We ran r²SCAN on ordered Mg₀.₅Zn₀.₅O (No. 8) (+1.6% (001) biaxial strain, out-of-plane dimension fixed) and found that its E_strain is 5.562 meV per atom and its average in-plane normal stress (+ tensile, − compressive) is 4.682 GPa.

We ran MACE-MPA-0 (machine-learned potential) on the Li-Nb-Rh-In compound LiNbRhIn (No. 216) (remark: without LO-TO splitting) and found that its highest-frequency Γ mode without LO–TO splitting is 376 cm^-1.